Calculated properties

DFT (r2SCAN) gives a (010) slab of Ga₅PAs₃Sb in Cm, monoclinic (film 8.1 angstroms in thickness) a valence band maximum below the vacuum level of 5.16 eV.

optB86b-vdW predicts that a (100) slab of Au-Ag-Zn compound Au₂Ag₃Zn₆ in C2/m, monoclinic (film 12.5 angstroms in thickness) has an average DOS within approximately ±0.2 eV of the Fermi level of 0.296 states/eV per atom.

DFT (r2SCAN) gives a neutral Mn-on-Fe antisite in MnZnFe4O8 in F-43m (28-atom cell, from the pure elements) (remark: doubtful) a defect formation enthalpy ΔHf of -1.49 eV.

hybrid DFT (HSE06) gives the Ca-Mg-Cu compound CaMg₂Cu₂ in I4/mmm, tetragonal an average DOS within approximately ±0.2 eV of the Fermi level of 0.392 states/eV per atom.

hybrid DFT (HSE06) gives Zn substituting for Pd in PdNi3GeSi3 in R3 (1 in 4) (remark: doubtful: it includes the strain energy of another functional's geometry) a substitution energy of 2.51 eV.

DFT (r2SCAN) predicts that a thin film exposing the (110) face of Pt-Cu-Al compound PtCuAl (≈8 Å thick, Cu → Co substitution at the outermost Cu sites) has an average DOS within approximately ±0.2 eV of the Fermi level of 0.453 states/eV per atom, a spin polarization near the Fermi level of -30.44 % and a largest local magnetic moment (spin contribution) of 2.086 μ_B.

HSE06+D3(BJ) gives a sheet of Nb3SBr7 in P3m1 (2 layers) a calculated energy band gap of 0.76 eV.

optB86b-vdW predicts that a neutral Al self-interstitial (Alᵢ) in lanthanum aluminum tantalum oxide LaAlTa₂O₈ in Cm, monoclinic (24-site supercell) has a cell spin magnetic moment of 0.980 μ_B and a largest local magnetic moment (spin contribution) of 0.288 μ_B.

DFT (r2SCAN) gives a Cs dopant on a Ba site (CsBa) (site 2 of 2) in barium tungsten oxide Ba₃W₂O₉ in R3̄m, rhombohedral (substituted fraction x = 1/6) an a-axis lattice constant of 5.764 angstrom, a lattice constant c of 21.51 angstrom, an avg. dopant–NN distance (12 neighbors) of 3.041 angstrom and a volume change per atom of 3.714 %.

PET-OMat-S (machine-learned potential) gives a W dopant on a Mo site (WMo) in Mo-Fe-Ir compound MoFeIr₆ in P4/mmm, tetragonal (substituted fraction x = 1/4) (remark: not the ground state) a substitution energy of -0.06 eV.

hybrid DFT (HSE06) gives Zr₄BTe₄ in C2/m, monoclinic an average DOS within approximately ±0.4 eV of the Fermi level of 0.267 states/eV per atom.

hybrid DFT (HSE06) predicts that a (110) slab of Mg-Hf-Zn compound MgHfZn₂ in Fm3̄m, cubic (film 9.1 angstroms in thickness) (remark: doubtful) has an average DOS within approximately ±0.2 eV of the Fermi level of 0.462 states/eV per atom.

DFT (PBEsol) predicts that a Si dopant on a B site (SiB) in AlBN₂ in P3m1, trigonal (substituted fraction x = 1/9) has a calculated maximum gap around the Fermi energy of 2.473 eV and a calculated E_gap (HOMO-LUMO) of 0.382 eV.

DFT (r2SCAN) predicts that a neutral Co-on-Ta antisite in TaCo2B4 in Immm (35-atom cell, from the pure elements) (remark: doubtful) has a defect formation enthalpy ΔHf of 3.04 eV.

DFT (r2SCAN) gives a Bi dopant on a S site (BiS) in a sheet of titanium sulfide TiS₂ (substituted fraction x = 1/24) (remark: doubtful: the cells may differ in a second way, such as a distortion that only some of them made, so their differences needn't come from the stated change) an avg. dopant–NN distance (3 neighbors) of 2.802 angstrom.

DFT (PBEsol) gives the sodium silver carbide NaAgC₂ in P4/mmm, tetragonal a bulk modulus of 43 GPa.

hybrid DFT (HSE06) predicts that a Mo dopant on a Zr site (MoZr) in zirconium titanium tin silicide Zr₃Ti₃Sn₂Si in P6̄2m, hexagonal (substituted fraction x = 1/9) has an average DOS within approximately ±0.4 eV of the Fermi level of 0.325 states/eV per atom.

hybrid DFT (HSE06) gives a (001) slab of bismuth fluoride BiF₃ in Cmcm, orthorhombic (film 10.9 angstroms in thickness) a CBM depth below vacuum of 3.11 eV.

hybrid DFT (HSE06) gives the barium lanthanum rhodium oxide Ba₂LaRhO₆ in Fm3̄m, cubic a net spin moment of 0.20 Bohr magnetons per atom.

r²SCAN+rVV10 predicts that a (112̄0) slab of zinc molybdenum nitride ZnMoN₂ in P6₃/mmc, hexagonal (film 7.2 angstroms in thickness) has a CBM depth below vacuum of 3.99 eV.

DFT-LDA gives an Au dopant on a Pd site (AuPd) (site 2 of 2) in Ca-Pd-In compound CaPd₆In₆ in Immm, orthorhombic (16.7% Au doping) an average DOS within approximately ±0.4 eV of the Fermi level of 0.494 states/eV per atom.

DFT (r2SCAN) gives the (10-10) surface of CaSn2Te3 in P-3m1 (7.7 Å film) a CBM depth below vacuum of 4.21 eV.

DFT (PBEsol) predicts that a (101̄0) slab of sodium lutetium chloride Na₃LuCl₆ in R3̄, rhombohedral (film 8.1 angstroms in thickness) has an average nearest-neighbor distance of 2.594 angstrom, a distance between the top and bottom atomic planes of the slab of 7.384 angstrom and a minimum interatomic distance of 2.457 angstrom.

hybrid DFT (HSE06) predicts that a (100) slab of La-Cu compound La₃Cu in Pnma, orthorhombic (film 3.5 angstroms in thickness) has a calculated energy band gap of 0.00 eV.

DFT-LDA gives a 2D sheet of Hf₃ZrS₂Se₆ in Pm, monoclinic (1-layer) a hole effective mass (harmonic mean over directions) of 0.174 m_0.

GAM predicts that a neutral Te-on-W antisite defect (TeW) (next to 6 S) in W₃MoS₆Te₂ in P6̄m2, hexagonal (36-site supercell, all Δμ = 0 relative to the elemental phases) (remark: doubtful: it includes the strain energy of another functional's geometry) has a defect formation enthalpy ΔHf of 4.78 eV.

DFT (PBEsol) gives a Lu dopant on a Gd site (LuGd) in M-GdTaO₄ (substituted fraction x = 1/4) a substitution energy of 0.11 eV.

r²SCAN+rVV10 predicts that Co substituting for Al in delafossite AgAlO2 in R-3m (1 in 16) has a substitution energy of 4.72 eV.

DFT-LDA gives the Y-Zn-Ga compound YZn₄Ga₂ in Cmmm, orthorhombic an average DOS within approximately ±0.2 eV of the Fermi level of 0.290 states/eV per atom.

HISS predicts that a (010) slab of cadmium tin selenide CdSn₅Se₆ in C2/m, monoclinic (film 6.3 angstroms in thickness) has a calculated energy band gap of 0.00 eV.

LAK predicts that a sheet of Te2As2Se in R-3m (1 layer) (remark: doubtful: it includes the strain energy of another functional's geometry) has a formation energy of 0.13 eV/atom.

DFT (PBEsol) gives a neutral Zr self-interstitial (Zrᵢ) in zirconium tantalum vanadium germanide ZrTaV₂Ge₂ in P4mm, tetragonal (24-site supercell, all Δμ = 0 relative to the elemental phases) a defect formation enthalpy ΔHf of 7.83 eV.